Computed values

formula	case	theory	remark	result
aqueous cleavage of the Si-C bond of Si(OH)2-CH2 in the ring Si(OH)2CH2(SiH2CH2) (a cluster model of SiC or SiCO) by F⁻	3 extra explicit H2O, [etchant] = 1 M, associative pathway	PBE0-D3(BJ)/SMD//B3LYP-D4	this method missed its lab check	reactant-complex free energy at 25 °C, referenced to the free reactants 14.2 kJ/mol; first transition-state free energy referenced to the reactants at infinite separation (silicon–fluorine bond formation, 25 °C) 54.8 kJ/mol; Gibbs energy of the addition intermediate at 25 °C measured from the isolated reactants 47.7 kJ/mol; free energy of the second transition state (Si–C bond breaking and hydrogen transfer) relative to the isolated reactants at 25 °C 73.6 kJ/mol; product-complex free energy at 25 °C, referenced to the free reactants -125.9 kJ/mol
wet-etch step in which HF in water breaks the Si-O bond of the SiO2 cluster model Si(OH)F2-OSiH3	2 extra explicit H2O, [etchant] = 1 M, associative pathway	LC-ωPBE-D3(BJ)/SMD//B3LYP-D4	this method missed its lab check	reactant-complex free energy at 25 °C, referenced to the free reactants 21.4 kJ/mol; first transition-state free energy with respect to infinitely separated reactants (silicon–fluorine bond formation and hydrogen transfer, 25 °C) 39.8 kJ/mol; Gibbs free energy of the first intermediate (adduct) relative to the separated reactants at 25 °C 21.2 kJ/mol; ΔG(IM2) relative to isolated reactants (adduct, T = 25 °C) 30.8 kJ/mol; ΔG(TS3, Si–O cleavage) vs. separated reactants at 25 °C 41.3 kJ/mol; product-complex free energy at 25 °C, referenced to the free reactants 33.3 kJ/mol
the aqueous cleavage of the Si-O bond of Si(OH)F2-OH by F⁻	3 further explicit waters, etchant at 1 mol/L, associative path	PBE0-D3(BJ)/SMD//B3LYP-D4	this method missed its lab check	reactant-complex free energy at 25 °C, referenced to the free reactants -1.6 kJ/mol; ΔG(IM2) relative to isolated reactants (adduct, T = 25 °C) 63.7 kJ/mol; product-complex free energy at 25 °C, referenced to the free reactants 14.9 kJ/mol
aqueous cleavage of the B-O bond of [BF3-OSiH3]⁻ (a cluster model of borosilicate glass) by acid hydrolysis with H3O⁺	microsolvated by 3 additional H2O, c(etchant) = 1 mol/L, direct path without an adduct	ωB97M-V/SMD//B3LYP-D4	this method missed its lab check	reactant-complex free energy at 25 °C, referenced to the free reactants 18.7 kJ/mol; TS ΔG relative to infinitely separated reactants, B-O bond formation, B-O bond cleavage and H transfer, 25 °C 100.4 kJ/mol; product-complex free energy at 25 °C, referenced to the free reactants 26.5 kJ/mol
the aqueous oxidation of the In-N bond of InCl2(H2O)-NH2 (a cluster model of InN) by Br2	3 further explicit waters, etchant at 1 mol/L, multistep oxidation	PBE0-D3(BJ)/SMD//B3LYP-D4	this method missed its lab check; includes the metal's uptake of water; the metal may hold too few waters	reactant-complex free energy at 25 °C, referenced to the free reactants 17.3 kJ/mol; Gibbs energy of the first intermediate relative to the separated reactants, with the bond whole and no new group other than water on the metal, 25 °C 2.8 kJ/mol; ΔG_rel of the 2nd intermediate vs. free reactants (intact bond, cleaved oxidant, only water or nothing newly bound to the metal), 25 °C -11.8 kJ/mol; ΔG(isolated reactants → TS3) at 25 °C with the In-Br bond forming in TS3 9.6 kJ/mol; Gibbs energy of the third intermediate relative to the separated reactants (with the bond whole and a new group other than water on the metal after the oxidant has split, 25 °C) -21.1 kJ/mol; TS4 Gibbs energy ΔG referenced to the separate reactants at 25 °C (In–N bond rupture) 6.3 kJ/mol
attack of aqueous OH⁻, accompanied by N(CH3)4⁺, that breaks the Ge–Ge bond of the Ge cluster model Ge(GeH3)3-GeH3	reactants plus 3 explicit H2O, preformed etchant complex conc. 1 M, direct non-adduct route	PBE0-D3(BJ)/SMD//B3LYP-D4	this method missed its lab check	reactant-complex free energy at 25 °C, referenced to the free reactants 19.4 kJ/mol; ΔG of the intermediate vs. separated reactants (bond broken, new group bound to the center, 25 °C) 89.3 kJ/mol; relative Gibbs energy of TS2 (hydrogen transfer, 25 °C, separated reactants as zero) 106.8 kJ/mol; product-complex free energy at 25 °C, referenced to the free reactants 50.9 kJ/mol
the aqueous cleavage of the Ti-O bond of Ti(OH)3-OTi(OH)3 (a cluster model of TiO2) by HF2⁻	no further explicit waters, etchant at 1 mol/L, a path on which the metal first binds the new group	r²SCAN-D4/SMD//B3LYP-D4	this method missed its lab check; includes the metal's uptake of water; the metal may hold too few waters; with so few waters the separated reactants lie too high, so the etchant seems too reactive; forms with a further bridge, which can be much lower, were left out	reactant-complex free energy at 25 °C, referenced to the free reactants -25.0 kJ/mol; first transition-state free energy with respect to infinitely separated reactants (titanium–fluorine bond formation and hydrogen transfer, 25 °C) -12.0 kJ/mol; ΔG of the first intermediate (bond unbroken, new non-aqua ligand on the metal) vs. separated reactants at 25 °C -48.1 kJ/mol; Gibbs free energy of TS2 (Ti–F bond formation) relative to the separated reactants at 25 °C -29.1 kJ/mol; second-intermediate free energy referenced to the free reactants (bond not yet broken, entering group other than water bonded to the metal, 25 °C) -70.2 kJ/mol; ΔG(TS3, Ti–O cleavage) vs. separated reactants at 25 °C -21.3 kJ/mol
the aqueous cleavage of the Si-H bond of Si(GeH3)3-H (a cluster model of SiGe) by OH⁻ with N(CH3)4⁺	3 further explicit waters, etchant at 1 mol/L, its parts already together, associative path	ωB97M-V/SMD//B3LYP-D4	this method missed its lab check	reactant-complex free energy at 25 °C, referenced to the free reactants 20.9 kJ/mol; first transition-state free energy referenced to the reactants at infinite separation (silicon–oxygen bond formation, 25 °C) 46.2 kJ/mol; Gibbs energy of the addition intermediate at 25 °C measured from the isolated reactants 21.3 kJ/mol; ΔG(TS2, Si–H cleavage + H transfer) vs. separated reactants at 25 °C 81.4 kJ/mol; product-complex free energy at 25 °C, referenced to the free reactants -62.8 kJ/mol